Calculated properties

| Crystal | Space group | Case | Method | Remark | Result |
|---|---|---|---|---|---|
| Cd3MgS3Se | Pm | - | MS1 | - | electron band mass 0.18 mₑ |
| HgTl2SiSe4 | I-42m | - | HSE | - | calculated minimum direct band gap 0.799 eV |
| gadolinium scandium oxide (GdScO2) | R-3m | - | HSE | - | magnetization M 1.8 μB/atom |
| Ag-In compound Ag2In | C2/c | - | SevenNet-l3i5 (machine-learned potential) | doubtful: it relaxed to a cell whose proportions differ from the given one's by over 8% | atomic volume 20 Å³ per atom |
| CoCu3 | C2/m | - | HSE | - | calculated VBM–CBM gap 0.0 eV |
| Ti-Nb compound TiNb | Pm-3m | - | PET-OMAD-S (machine-learned potential) | - | atomic volume 17 Å³ per atom |
| potassium barium mercury antimonide (KBaHgSb) | F-43m | - | GGA-PBEsol | - | C44 19.15 GPa; Poisson's ratio from the Hill-averaged bulk and shear moduli 0.242; v_L (polycrystal) 2.808 km/s; transverse elastic wave velocity in the polycrystal 1.637 km/s; Debye characteristic temperature from elastic data 166.6 K |
| Mg2Be4S3Se3 | P3m1 | - | vdW-DF3-opt2 | - | atomic volume 18 Å³ per atom |
| Ga4In3P6As | R3m | -3% biaxial strain in the (0001) plane | r2SCAN+D3(BJ) | - | strain-induced change in total energy 22.65 meV per atom; average of the two in-plane principal stresses (tension taken as positive) -5.585 GPa |
| Sn2ZrS5Se | P3m1 | +1.6% biaxial strain in the (0001) plane, other dimensions held | r2SCAN+D3(BJ) | without LO-TO splitting | ω_max(Γ) 342 cm-1 |
| AuCNS | Pnnm | - | HISS | - | atomic volume 21 Å³ per atom |
| barium strontium yttrium oxide (BaSrY4O8) | F-43m | - | HSE06+BSE | - | BSE refractive index at 589 nm 2.012 |
| Si2Te3S | C2 | - | GGA-PBEsol | doubtful | static dielectric constant ε_0 12 |
| orthorhombic TaLaO4 | - | -3.6% biaxial strain in the (010) plane | HSE06+BSE | doubtful | E_b (lowest direct exciton) 0.463 eV; photon energy of the first optically allowed exciton resonance 4.988 eV; BSE refractive index at 589 nm 2.236 |
| Ba4SbI5 | C2/m | - | GGA-PBEsol | - | Debye characteristic temperature from elastic data 102.0 K |
| beta-MnNi | - | -1.6% uniaxial strain along [110] | DFT-LDA | - | magnetization M 2.2 μB/atom |
| ScAlTa2O8 | Imm2 | - | r²SCAN | - | lowest Γ-point phonon frequency excluding acoustic modes (imaginary reported as negative) 89.22 cm-1; orientation-averaged phonon thermal conductivity at 300 K 8.650 W/m·K; mean κ_lat of the monoisotopic crystal at T = 300 K 8.652 W/m·K |
| Cu-Ag compound CuAg2 | Fmmm | - | GGA-PBEsol | doubtful: the cells may differ in a second way, such as a distortion that only some of them made, so their differences needn't come from the stated change | average DOS within approximately ±0.4 eV of the Fermi level 0.275 states/eV per atom; highest Γ-point phonon frequency of the simulation cell 196.9 cm-1 |
| CaMgBiBr | R-3m | - | rVV10 | - | formation energy per atom -1.2 eV per atom |
| Sc-Zn-In compound ScZnIn | F-43m | - | HSE12s | without LO-TO splitting | ω_max(Γ) 223 cm-1 |
| strontium lead sulfide (Sr3PbS4) | Pmmm | on the lattice of Sr3PbSe4 | r2SCAN0 | - | calculated minimum direct band gap 3.974 eV |
| Hf2ZrSe3Te3 | P31m | - | r2SCAN+D3(BJ) | - | atomic volume 28 Å³ per atom |
| Cu-Ga compound Cu7Ga | Fm-3m | - | GGA-PBEsol | - | lowest Γ-point phonon frequency excluding acoustic modes (imaginary reported as negative) 109.5 cm-1; electron-phonon interaction constant lambda 0.180; electron MFP at 300 K 23.92 nm |
| Hf-Mo-Pd compound Hf2MoPd | P4/mmm | - | HISS | - | atomic volume 18 Å³ per atom |